First-principles data

PET-OMat-S (machine-learned potential) gives the In-Au-Al compound InAu$_{2}$Al [#123] an enthalpy of formation of -0.22 eV/atom.
DFT (r2SCAN) predicts that the yttrium copper antimonide YCu$_{5}$Sb [#123] (remark: doubtful: it relaxed to a cell whose proportions differ from the given one's by over 8%) has an enthalpy of formation of 0.15 eV/atom.
vdW-DF2 gives Pb$_{4}$GeSn$_{3}$ [#8] an enthalpy of formation of 0.12 eV/atom.
DFT (r2SCAN) predicts that the barium strontium magnesium arsenide BaSrMgAs$_{2}$ [#8] has an enthalpy of formation of -1.27 eV/atom.
RPA@r2SCAN predicts that the zirconium aluminum boride ZrAlB$_{4}$ [#47] (1 + 1 superlattice) has an enthalpy of formation of -0.48 eV/atom.
PET-OMat-S (machine-learned potential) gives Sc$_{3}$BiSbTe [#15] an enthalpy of formation of -0.92 eV/atom.
r2SCAN+D3(BJ) gives Ba2SnO4 [Pbam] an enthalpy of formation of -2.52 eV/atom.
BEEF-vdW gives Na2Mg2SbAs [P4mm] (1 + 1 superlattice) an enthalpy of formation of -0.55 eV/atom.